DFT-HSE06 run on Hf2ZrTiN4 [P3m1, No. 156] finished: calculated band gap = 0.0 eV